First-principles data

Formula; Case; Method; r(Al–C) for the bond made in the reaction [Å]; Al–C Mayer BO (bond made in the reaction)
reactant complex of the gas-phase ligand exchange CoCp2 + Al(CH3)3 → Co(CH3)Cp + Al(CH3)2Cp; doublet spin state; ωB97X-D3(BJ); 2.43; 0.30
transition state of the gas-phase ligand exchange MoCp2Cl2 + AlH3 → MoHCpCl2 + AlH2Cp; step 1 of the 2-step singlet mechanism; ωB97X-D3(BJ); 2.31; 0.39